Computed values

| compound | case | functional | remark | binding energy of 2 H atoms relative to separate interstitials 3.8 Å into amorphous HfO2 (positive if bound), Fermi level at the amorphous HfO2 valence-band edge [eV] |
|---|---|---|---|---|
| V_O with 2 added H near the a-HfO2/a-SiO2 interface | z = 2.0 Å into amorphous HfO2, with z = 0 at interface 1 | DFT-HSE06 | one site in one model; the defect moves or rebonds away from this site; a lower structure may be missing; the passivant doesn't stay bonded at the defect; an unsure charge correction; not checked against measurements | -1.90 |